First-principles data

Task: estimate the r2SCAN+rVV10 result for La6 N1 O5(010) [C2/m] (16.3 Å thin film).
Answer: calculated band gap 0.00 eV

Q: What does PET-OMAD-S (machine-learned potential) give for Y5Sc3As8 [R-3m]?
A: The elastic constant C44 is 67.98 GPa, the Poisson's ratio (Hill average) is 0.235, the longitudinal speed of sound in a polycrystal is 5.169 km/s, the transverse speed of sound in a polycrystal is 3.041 km/s and the elastic Debye temperature is 356.6 K.